DFT results

- bare Ir(111), surface Ir atom (bonded to 9 Ir, and to As of the adsorbate; 0.1 Å above the adsorbate-free surface's top heavy atom) beside intact adsorbed AsH3, coverage 0.98 per nm²: PBEsol ΔSCF on r²SCAN+rVV10 geometries (remark: its lab check passed, but had no case like this; at best metastable, as a reacted form is lower) binding energy E_b of the iridium 4f7/2 level with respect to the Fermi energy after calibration to one experimental line 60.66 eV, Ir 4f7/2 binding energy shift relative to the substrate peak -0.15 eV